First-principles data

formula; symmetry; system; method; remark; energy of substitution [eV]
hexagonal ZrO; P-62m; B incorporated on the O sublattice, 1 in 18; MACE-MPA-0 (machine-learned potential); -; 3.4
MgCdZnSe3; P3m1; P incorporated on the Se sublattice (next to 1 Cd and 3 Mg), 1 in 12; r2SCAN+D3(BJ); -; 2.9
HfZr2PtAu2Al3; Amm2; Cu substituting for Au, 1 in 8; DFT-r2SCAN; -; 0.8
Sc2InN3; P4/mmm; S incorporated on the N sublattice (next to 1 In and 5 Sc), 1 in 24; DFT-HSE06; doubtful: it includes the strain energy of another functional's geometry; 1.4
Nb2CoNi3; P6_3/mmc; Ru incorporated on the Co sublattice, 1 in 6; r2SCAN+rVV10; doubtful: it includes the strain energy of another functional's geometry; -0.1
CaCu2O3; Pmmn; F incorporated on the O sublattice (4-fold site), 1 in 24; DFT (LDA); doubtful: it includes the strain energy of another functional's geometry; -0.7
ScRu2CoGa4; R-3m; Ir incorporated on the Co sublattice, 1 in 4; DFT-r2SCAN; -; -0.7
Zn2In2S5; R3m; Ga incorporated on the Zn sublattice (site 1 of 2), 1 in 8; DFT-r2SCAN; doubtful: it includes the strain energy of another functional's geometry; 1.5